Simulation summary

a-InZnO (In:Zn = 1:2), O atom (bonded to 1 In and 3 Zn; 3.29 Å from the defect) at an O vacancy with one H 2.9 Å away (charge -1; as H on metal; the missing O was bonded to 4 Zn; the metals nearest to the vacant site are Zn at 1.5 Å, Zn at 1.6 Å, Zn at 1.8 Å, Zn at 2.3 Å and Zn at 3.2 Å) by LAK on r2SCAN geometries (remark: such values missed their lab check; a learned potential made the glass; it may ionize in a larger cell; metals trap two of the electrons, and in HSE06 such forms are almost never as stable as charge +1) -> C_Q (e²qQ/h) of ¹⁷O 3.12 MHz
In-Ga-Zn oxide (amorphous, 1:3:2 metal atomic ratio), O atom (bonded to 1 In and 2 Ga at 1.82 to 2.15 Å), pristine, quenched model 8 by LAK on r2SCAN geometries (remark: such values missed their lab check; a learned potential made the glass) -> C_Q (e²qQ/h) of ¹⁷O 4.75 MHz
amorphous In-Ga oxide (In:Ga = 2:1), O atom (bonded to 3 In and 1 Ga; 3.99 Å from the defect) at an O vacancy (charge +2; the missing O was bonded to 2 In and 2 Ga; nearest metals Ga at 2.3 Å, Ga at 2.3 Å, In at 2.4 Å, In at 2.4 Å and In at 3.6 Å) by HSE06 on r2SCAN geometries (remark: such values missed their lab check; a learned potential made the glass) -> C_Q (e²qQ/h) of ¹⁷O -2.68 MHz
amorphous Ga-Zn oxide (Ga:Zn = 1:1), O atom (bonded to 3 Ga; 2.95 Å from the defect) at an O vacancy (charge +2; the missing O was bonded to 2 Ga and 1 Zn; nearest metals Ga at 1.9 Å, Zn at 2.0 Å, Ga at 2.7 Å, Ga at 3.3 Å and Zn at 3.4 Å) by LAK on r2SCAN geometries (remark: such values missed their lab check; a learned potential made the glass) -> C_Q (e²qQ/h) of ¹⁷O 5.50 MHz
a-InZnO (In:Zn = 1:5), O atom (bonded to 2 In and 2 Zn at 1.97 to 2.22 Å), pristine, quenched model 3 by r2SCAN with semicore states (remark: such values missed their lab check; a learned potential made the glass) -> C_Q (e²qQ/h) of ¹⁷O 3.18 MHz
amorphous In-Ga-Zn oxide (In:Ga:Zn = 4:1:1), O atom (bonded to 2 In and 1 Ga; 3.77 Å from the defect) at interstitial H (charge -1; as a hydroxyl; nearest metals In at 2.6 Å, In at 2.7 Å, In at 2.7 Å, In at 3.0 Å and In at 3.1 Å) by HSE06 on r2SCAN geometries (remark: such values missed their lab check; a learned potential made the glass; it may ionize in a larger cell; metals trap two of the electrons, and in HSE06 such forms are almost never as stable as charge +1) -> C_Q (e²qQ/h) of ¹⁷O 5.68 MHz
a-InZnO (In:Zn = 5:1), O atom (neighbours Zn at 1.98 Å (which has 4 O), In at 2.22 Å (5 O), In at 2.27 Å (6 O), In at 2.29 Å (5 O); 2.83 Å from the defect) at interstitial H (charge -1; as H on metal; nearest metals In at 1.7 Å, In at 2.5 Å, In at 3.1 Å, In at 3.3 Å and In at 3.4 Å) by LAK on r2SCAN geometries (remark: such values missed their lab check; a learned potential made the glass; usually not the lowest form at this charge; includes a lasting rearrangement of the glass) -> C_Q (e²qQ/h) of ¹⁷O 3.61 MHz, EFG tensor asymmetry 0.32
a-InZnO (In:Zn = 2:1), O atom (bonded to 4 In; 3.07 Å from the defect) at interstitial H (charge -1; as a hydroxyl; nearest metals Zn at 2.4 Å, Zn at 2.5 Å, In at 2.7 Å, In at 2.8 Å and In at 3.0 Å) by LAK on r2SCAN geometries (remark: such values missed their lab check; a learned potential made the glass; metals trap two of the electrons, and in HSE06 such forms are almost never as stable as charge +1; includes a lasting rearrangement of the glass) -> C_Q (e²qQ/h) of ¹⁷O -1.59 MHz
amorphous In-Ga oxide (In:Ga = 1:5), O atom (bonded to 2 In and 1 Ga at 1.81 to 2.11 Å), defect-free, quenched sample 6 by LAK on r2SCAN geometries (remark: such values missed their lab check; a learned potential made the glass) -> C_Q (e²qQ/h) of ¹⁷O 4.90 MHz
a-GaZnO (Ga:Zn = 1:5), O atom (bonded to 4 Zn; 2.66 Å from the defect) at interstitial H (charge -1; as H on metal; nearest metals Zn at 1.6 Å, Zn at 1.7 Å, Zn at 2.4 Å, Zn at 2.4 Å and Zn at 3.0 Å) by LAK on r2SCAN geometries (remark: such values missed their lab check; a learned potential made the glass; usually not the lowest form at this charge) -> C_Q (e²qQ/h) of ¹⁷O -3.10 MHz
In-Ga-Zn oxide (amorphous, 1:1:2 metal atomic ratio), O atom (bonded to 2 In and 1 Zn; to 3 In and 1 Zn without the defect; 2.65 Å from the defect) at two interstitial H from a split H2 (charge 0; as one H on metal and a hydroxyl; the metals nearest to either H are Zn at 1.6 Å, Zn at 2.5 Å, In at 2.6 Å, In at 2.6 Å and In at 2.8 Å) by HSE06 on r2SCAN geometries (remark: such values missed their lab check; a learned potential made the glass) -> C_Q (e²qQ/h) of ¹⁷O 4.39 MHz
In-Ga-Zn oxide (amorphous, 1:3:6 metal atomic ratio), O atom (bonded to 1 Ga and 3 Zn; 3.89 Å from the defect) at an O vacancy with one H 2.5 Å away (charge -1; as H on metal; the missing O was bonded to 1 Ga and 2 Zn; the metals nearest to the vacant site are Zn at 1.3 Å, Ga at 1.7 Å, Ga at 2.8 Å, Zn at 2.9 Å and Zn at 3.4 Å) by LAK on r2SCAN geometries (remark: such values missed their lab check; a learned potential made the glass; metals trap two of the electrons, and in HSE06 such forms are almost never as stable as charge +1) -> C_Q (e²qQ/h) of ¹⁷O 2.92 MHz
amorphous InGaZnO4 (a-InGaZnO4), O atom (bonded to 2 In and 1 Ga; 3.11 Å from the defect) at an O vacancy with one H 2.3 Å away (charge +1; as H on metal; the missing O was bonded to 1 In, 1 Ga and 2 Zn; the metals nearest to the vacant site are Ga at 2.0 Å, Zn at 2.2 Å, Zn at 2.4 Å, In at 3.0 Å and Ga at 3.1 Å) by LAK on r2SCAN geometries (remark: such values missed their lab check; a learned potential made the glass) -> C_Q (e²qQ/h) of ¹⁷O 3.68 MHz
amorphous In-Ga-Zn oxide (In:Ga:Zn = 2:3:1), O atom (bonded to 2 Ga and 1 Zn at 1.84 to 1.95 Å), defect-free, quenched sample 3 by LAK on r2SCAN geometries (remark: such values missed their lab check; a learned potential made the glass) -> C_Q (e²qQ/h) of ¹⁷O 4.57 MHz
In-Ga-Zn oxide (amorphous, 1:2:1 metal atomic ratio), O atom (bonded to 1 In, 2 Ga and 1 Zn; 2.92 Å from the defect) at an O vacancy holding two H (charge +2; as one H on metal and a hydroxyl; the missing O was bonded to 1 In, 1 Ga and 1 Zn; nearest metals Zn at 1.9 Å, Ga at 2.1 Å, In at 2.9 Å, Ga at 3.3 Å and Ga at 3.3 Å) by LAK on r2SCAN geometries (remark: such values missed their lab check; a learned potential made the glass; the sign means little, as η is near 1) -> C_Q (e²qQ/h) of ¹⁷O 2.48 MHz
a-GaZnO (Ga:Zn = 2:1), O atom (bonded to 2 Ga and 2 Zn; 2.90 Å from the defect) at an O vacancy holding one H (charge -1; as H on metal; the missing O was bonded to 2 Ga and 1 Zn; nearest metals Ga at 1.4 Å, Zn at 1.8 Å, Ga at 2.2 Å, Ga at 3.1 Å and Ga at 3.2 Å) by HSE06 on r2SCAN geometries (remark: such values missed their lab check; a learned potential made the glass; metals trap two of the electrons) -> C_Q (e²qQ/h) of ¹⁷O -4.86 MHz
In-Ga-Zn oxide (amorphous, 2:1:3 metal atomic ratio), O atom (bonded to 2 In and 1 Ga at 1.91 to 2.41 Å), pristine, quenched model 5 by r2SCAN with semicore states (remark: such values missed their lab check; a learned potential made the glass) -> C_Q (e²qQ/h) of ¹⁷O 5.77 MHz
amorphous Ga-Zn oxide (Ga:Zn = 1:2), O atom (bonded to 1 Ga and 3 Zn; 3.43 Å from the defect) at an O vacancy holding one H (charge +1; as H on metal; the missing O was bonded to 1 Ga and 2 Zn; nearest metals Ga at 1.7 Å, Zn at 1.9 Å, Zn at 3.3 Å, Zn at 3.3 Å and Ga at 3.3 Å) by LAK on r2SCAN geometries (remark: such values missed their lab check; a learned potential made the glass) -> C_Q (e²qQ/h) of ¹⁷O -2.00 MHz
amorphous In-Ga-Zn oxide (In:Ga:Zn = 5:1:3), O atom (bonded to 4 In; 3.52 Å from the defect) at an O vacancy holding one H (charge -1; as H on metal; the missing O was bonded to 4 In; nearest metals In at 1.8 Å, In at 1.9 Å, In at 2.1 Å, In at 2.8 Å and Ga at 3.7 Å) by LAK on r2SCAN geometries (remark: such values missed their lab check; a learned potential made the glass; it may ionize in a larger cell; metals trap two of the electrons, and in HSE06 such forms are almost never as stable as charge +1) -> C_Q (e²qQ/h) of ¹⁷O -3.22 MHz
amorphous In-Ga oxide (In:Ga = 1:2), O atom (bonded to 1 In and 2 Ga; 3.89 Å from the defect) at interstitial H (charge +1; as a hydroxyl; nearest metals Ga at 2.6 Å, Ga at 2.6 Å, Ga at 2.7 Å, Ga at 3.1 Å and In at 3.3 Å) by LAK on r2SCAN geometries (remark: such values missed their lab check; a learned potential made the glass; includes a lasting rearrangement of the glass) -> C_Q (e²qQ/h) of ¹⁷O 4.80 MHz
In-Ga-Zn oxide (amorphous, 3:1:1 metal atomic ratio), O atom (bonded to 4 In; 3.30 Å from the defect) at an O vacancy holding one H (charge -1; as H on metal; the missing O was bonded to 2 In and 1 Ga; nearest metals In at 2.0 Å, Ga at 2.2 Å, In at 2.3 Å, In at 3.4 Å and Ga at 3.6 Å) by LAK on r2SCAN geometries (remark: such values missed their lab check; a learned potential made the glass; metals trap two of the electrons, and in HSE06 such forms are almost never as stable as charge +1) -> C_Q (e²qQ/h) of ¹⁷O -2.02 MHz
amorphous Ga2O3 (a-Ga2O3), O atom (bonded to 3 Ga; 2.55 Å from the defect) at an O vacancy holding one H (charge -1; as H on metal; the missing O was bonded to 3 Ga; nearest metals Ga at 1.5 Å, Ga at 1.8 Å, Ga at 2.2 Å, Ga at 3.3 Å and Ga at 3.4 Å) by LAK on r2SCAN geometries (remark: such values missed their lab check; a learned potential made the glass; metals trap two of the electrons) -> C_Q (e²qQ/h) of ¹⁷O 4.13 MHz
amorphous In-Ga-Zn oxide (In:Ga:Zn = 3:2:1), O atom (bonded to 1 Ga and 2 Zn at 1.80 to 1.95 Å), defect-free, quenched sample 6 by r2SCAN with semicore states (remark: such values missed their lab check; a learned potential made the glass; the sign means little, as η is near 1) -> C_Q (e²qQ/h) of ¹⁷O -4.18 MHz
In-Ga-Zn oxide (amorphous, 3:1:2 metal atomic ratio), O atom (bonded to 1 In and 3 Zn; 3.91 Å from the defect) at an O vacancy (charge +2; the missing O was bonded to 2 In and 1 Zn; nearest metals Zn at 2.2 Å, In at 2.6 Å, In at 2.6 Å, Zn at 2.9 Å and In at 3.1 Å) by LAK on r2SCAN geometries (remark: such values missed their lab check; a learned potential made the glass) -> C_Q (e²qQ/h) of ¹⁷O 3.36 MHz
a-GaZnO (Ga:Zn = 5:1), O atom (bonded to 3 Ga at 1.82 to 1.95 Å), pristine, quenched model 4 by LAK on r2SCAN geometries (remark: such values missed their lab check; a learned potential made the glass) -> C_Q (e²qQ/h) of ¹⁷O 4.52 MHz
a-InZnO (In:Zn = 1:1), O atom (bonded to 1 In and 2 Zn; 3.12 Å from the defect) at an O vacancy holding one H (charge -1; as H on metal; the missing O was bonded to 1 In and 2 Zn; nearest metals Zn at 1.8 Å, In at 2.4 Å, Zn at 2.4 Å, In at 3.4 Å and Zn at 3.7 Å) by LAK on r2SCAN geometries (remark: such values missed their lab check; a learned potential made the glass; it may ionize in a larger cell; metals trap two of the electrons, and in HSE06 such forms are almost never as stable as charge +1) -> C_Q (e²qQ/h) of ¹⁷O -3.11 MHz
In-Ga-Zn oxide (amorphous, 2:1:1 metal atomic ratio), O atom (bonded to 3 In and 1 Zn; 3.66 Å from the defect) at an O vacancy with one H 2.1 Å away (charge -1; as H on metal; the missing O was bonded to 2 In and 1 Ga; the metals nearest to the vacant site are Ga at 1.5 Å, In at 1.7 Å, In at 2.3 Å, Ga at 3.8 Å and In at 3.9 Å) by HSE06 on r2SCAN geometries (remark: such values missed their lab check; a learned potential made the glass; metals trap two of the electrons, and in HSE06 such forms are almost never as stable as charge +1; the sign means little, as η is near 1) -> C_Q (e²qQ/h) of ¹⁷O -3.11 MHz
a-InGaO (In:Ga = 1:1), O atom (bonded to 1 In and 2 Ga; 2.88 Å from the defect) at interstitial H (charge -1; as a hydroxyl; nearest metals Ga at 2.3 Å, In at 2.6 Å, In at 2.7 Å, Ga at 2.7 Å and Ga at 2.7 Å) by r2SCAN meta-GGA (remark: such values missed their lab check; a learned potential made the glass; metals trap two of the electrons, and in HSE06 such forms are almost never as stable as charge +1; includes a lasting rearrangement of the glass) -> C_Q (e²qQ/h) of ¹⁷O 6.06 MHz, EFG tensor asymmetry 0.44
In-Ga-Zn oxide (amorphous, 10:1:1 metal atomic ratio), O atom (bonded to 3 In and 1 Zn; 3.02 Å from the defect) at an O vacancy holding one H (charge +1; as H on metal; the missing O was bonded to 3 In and 1 Zn; nearest metals In at 2.2 Å, In at 2.3 Å, Zn at 2.7 Å, In at 2.7 Å and Zn at 3.6 Å) by LAK on r2SCAN geometries (remark: such values missed their lab check; a learned potential made the glass) -> C_Q (e²qQ/h) of ¹⁷O -2.89 MHz
amorphous In2O3 (a-In2O3), O atom (bonded to 4 In; 3.04 Å from the defect) at an O vacancy (charge 0; the missing O was bonded to 4 In; nearest metals In at 1.9 Å, In at 2.0 Å, In at 2.4 Å, In at 2.5 Å and In at 3.6 Å) by r2SCAN meta-GGA (remark: such values missed their lab check; a learned potential made the glass; it may ionize in a larger cell) -> C_Q (e²qQ/h) of ¹⁷O 1.65 MHz, EFG tensor asymmetry 0.80